Computed values

r2SCAN+rVV10 run on Im-3m Ta(110) on P-4m2 AlGaAs2(100) [zincblende (110)] (remark: this method failed a lab check: work of separation) finished: work of separation = 2.73 J/m²
r2SCAN+rVV10 with HSE06 band edges run on LaTe (100) (Fm-3m)/GeTe (100) (Fm-3m) interface (remark: this method failed a lab check: a barrier's change between two metals on one substrate) finished: electron barrier = -0.02 eV, hole barrier = 0.30 eV